When the copper aluminum ditelluride (110) (I-42d)/antimony telluride (0001) (R-3m) heterojunction is calculated with r²SCAN+rVV10 with HSE06 band edges, the valence offset (film less substrate) is -0.101 eV and the conduction offset (film less substrate) is 1.80 eV.